1. β-Ga$_{2}$O$_{3}$ in C2/m, O vacancy paired with a Li dopant on a Ga site, charge -1, spin 1/2, on the O site with 3 Ga at a mean 1.91 Å and the Ga site with 6 O at a mean 2.00 Å, about C1 symmetry, nucleus: O with 3 Ga at 1.85 to 1.91 Å, 3.45 Å from the atom with the most spin: HSE06 (remark: this charge is never the stable one) PAW-sphere p spin population of the atom 0.009 electrons
2. solid Mn(C17H23)2 (C17H23 has SMILES CC(C)(C)c1c[c-](C(C)(C)C)c2ccccc12), crystal of discrete molecules packed in P21/c, 4 f.u. in the primitive cell: r2SCAN+rVV10//rev-vdW-DF2 (remark: the same calculation in rev-vdW-DF2 missed its lab check on differences between like compounds) sublimation energy excluding zero-point and thermal contributions 165.4 kJ/mol, approximate solid-to-gas enthalpy change at 298 K (static energy change − 2RT) 160.4 kJ/mol
3. low-density a-InGaZnO$_{4}$ model with ρ = 5.24 g·cm⁻³, 9 non-hydroxyl O atoms (those within 4 Å of the defect) at interstitial H (charge +1; as a hydroxyl; nearest metals Zn at 2.5 Å, Zn at 2.6 Å, Ga at 3.3 Å, Zn at 3.4 Å and In at 3.4 Å): r2SCAN (remark: not checked against measurements; a learned potential made the glass; includes a lasting rearrangement of the glass; without the cell's charged background, about 0.2 eV higher per unit of positive charge) average defect-induced change in the initial-state O 1s binding energy of the same atoms -0.07 eV
4. monoclinic HfO$_{2}$, Si dopant on a Hf site paired with a S dopant on an O site, charge +1, spin 1/2, on the O site with 4 Hf at a mean 2.20 Å, about C1 symmetry, nucleus: S with 1 Si at 2.18 Å, 1 O at 2.35 Å and 3 Hf at 2.57 to 2.76 Å, part of the defect and with the most spin: HSE06 (remark: this charge is never the stable one) Voronoi spin population of the atom 0.488 electrons, l = 0 projected spin population in the atom's PAW sphere 0.014 electrons, PAW-sphere p spin population of the atom 0.318 electrons, atomic d spin population ρ$_{d}$ (PAW sphere) 0.004 electrons
5. [Mn(NH$_{3}$)$_{5}$(H$_{2}$O)]3+ in water, spin quintet, in an octahedral ligand field: B3LYP-D4/C-PCM with 12 explicit outer waters average Mn–NH3 bond length 2.090 Å, average manganese–water bond length 2.292 Å, number of hydrogen bonds donated to outer-sphere water molecules 13, number of hydrogen bonds accepted from outer-sphere water molecules 1
6. cubic GaP, Pd dopant on a Ga site, net magnetization 2 μB (q = -1), 1 μB (q = -2): HISS (remark: the spin is unsure; this method missed its lab check) (-/2-) double acceptor level above the valence band 1.62 eV, (-/2-) double acceptor level below the conduction band 0.92 eV
7. gaseous RhMe(CO), name: carbonyl(methyl)rhodium: binary-encounter-Bethe (BEB) theory on G0W0 levels//ωB97X-D3(BJ) (remark: not checked against measurements) σ$_{ion}$ (total, electron impact, 8 eV) 0.0508 Å², σ$_{ion}$ (total, electron impact, 10 eV) 0.748 Å², σ$_{ion}$ (total, electron impact, 12 eV) 1.78 Å², σ$_{ion}$ (total, electron impact, 15 eV) 3.35 Å², σ$_{ion}$ (total, electron impact, 20 eV) 6.25 Å², σ$_{ion}$ (total, electron impact, 30 eV) 10.2 Å²
8. h-BN, B vacancy paired with a N-on-B antisite defect, measured cell parameters, net charge 0, electron spin 1/2, defect symmetry close to Cs: PBEsol on HSE06 geometries combined contribution of all boron atoms to the net spin magnetisation 0.04 electrons, combined contribution of all nitrogen atoms to the net spin magnetisation 0.96 electrons
9. OsSi in Pm-3m, disorder due to antisite defects, long-range order parameter S = 0.75 (S = 1 fully ordered, S = 0 fully random), ferromagnetic starting moments: PBEsol (remark: the lattice partly rebuilt itself on relaxing; relaxed without spin) mass per unit volume 13.7 g/cc, volumetric strain with respect to the ideal crystal with an equal number of sites (error bar of at least 0.5 percentage points) 4.1 %
10. (101) surface of α-cristobalite SiO$_{2}$ with 4.9 Q³ silanols per nm², reaction Y-O-H* + Ti(OMe)4 → Y-O-Ti(OMe)3* + MeOH (next cycle's ligand exchange; following O-H* + YCp3 → O-Y(C5H5)2* + CpH and then O-Y(C5H5)2* + H2O → O-Y(C5H5)(OH)* + CpH and then O-Y(C5H5)(OH)* + H2O → O-Y(OH)2* + CpH; the grafted Y is bonded to three O and one OH of the surface), calculated in a cell of 1.63 square nanometers: RPBE//r2SCAN+rVV10 (remark: r2SCAN+rVV10 missed its lab check on barriers; a surface group had already gained or lost an atom, unlike in the equation; the reference surface relaxed to a lower form; the starting fragment isn't quite the equation's) forward barrier from the adsorbed state 0.68 eV, relative energy of the TS (separated reactants = 0) 0.21 eV, E(TS) − E(adsorbed products) 0.38 eV, overall energy barrier including desorption (largest rise from any state to a subsequent one) 0.68 eV
11. (-111)-oriented monoclinic ZrO$_{2}$ after surface hydroxylation (4.5 × 10¹⁴ OH/cm² in bridging sites), adsorbed product of the step O-H* + O-Hf(NEtMe)3* → (O)2Hf(NEtMe)2* + HNEtMe (earlier: Hf(NEtMe)4 binds at O-H and loses NEtMe as HNEtMe), θ = 0.75 nm⁻²: r2SCAN on r2SCAN+rVV10 geometries (remark: the product may have lower forms) vacuum-level shift upon adsorption (vs. the adsorbate-free surface) -0.08 eV
12. initially bare tetragonal SrTiO3(001), TiO2-ended, after replacing 9.9 O per nm² by S, reaction O(surface) + 1/2 S2(g) → S(surface) + 1/2 O2(g), simulation cell with a 1.21 nm² cross-section parallel to the surface: r2SCAN+rVV10 (remark: not checked against measurements; a rebuilt layer, which a real surface needn't reach) average reaction energy from zero to this coverage 1.82 eV
13. a-In–Ga–Zn–O with cation ratio In:Ga:Zn = 3:1:1, In atom (bonded to 5 O; 3.26 Å from the defect) at an O vacancy with one H 2.7 Å away (charge -1; as H on metal; the missing O was bonded to 2 In and 1 Ga; the metals nearest to the vacant site are In at 1.5 Å, Ga at 1.7 Å, In at 2.9 Å, Zn at 3.2 Å and In at 3.3 Å): r2SCAN (remark: not checked against measurements; a learned potential made the glass; metals trap two of the electrons, and in HSE06 such forms are almost never as stable as charge +1; includes a lasting rearrangement of the glass; without the cell's charged background, about 0.2 eV higher per unit of positive charge; with the core hole its sign may differ) initial-state chemical shift of the In 1s binding energy from its mean in the defect-free film -0.01 eV, initial-state In 1s core-level binding energy shift relative to the same atom in the defect-free structure -0.16 eV
14. amorphous indium gallium oxide with an atomic In:Ga ratio of 1:1, O atom (bonded to 1 In and 3 Ga; 2.87 Å from the defect) at an O vacancy with one H 2.4 Å away (charge -1; as H on metal; the missing O was bonded to 1 In and 2 Ga; the metals nearest to the vacant site are Ga at 1.3 Å, In at 1.9 Å, Ga at 2.2 Å, Ga at 3.6 Å and In at 3.6 Å): r2SCAN (remark: such values missed their lab check; a learned potential made the glass; metals trap two of the electrons, and in HSE06 such forms are almost never as stable as charge +1) ¹⁷O quadrupolar coupling constant C_Q 4.00 MHz, electric-field-gradient (EFG) asymmetry η 0.41
15. interstitial H near the interface of Al2SiO5 on GaN(0001), 5.1 Å into the GaN from interface 2, the N face, (000-1), of GaN against Al2SiO5, bonded to 1 N at charge +1, bonded to 3 Ga at charge -1: HSE06 (remark: one site in one model; this method missed its lab check) U_eff (q = 0) -2.44 eV
16. gaseous BCl(OiPr), name: chloro(isopropoxo)boron: G0W0@ωB97X-D3(BJ)//ωB97X-D3(BJ) (remark: not checked against measurements) E$_{B}$ of occupied level 13 (numbered from the HOMO, degenerate levels grouped) 15.7 eV, E$_{B}$ of occupied level 14 (numbered from the HOMO, degenerate levels grouped) 16.3 eV, E$_{B}$ of occupied level 15 (numbered from the HOMO, degenerate levels grouped) 18.4 eV, E$_{B}$ of occupied level 16 (numbered from the HOMO, degenerate levels grouped) 20.5 eV, E$_{B}$ of occupied level 17 (numbered from the HOMO, degenerate levels grouped) 23.1 eV, E$_{B}$ of occupied level 18 (numbered from the HOMO, degenerate levels grouped) 25.4 eV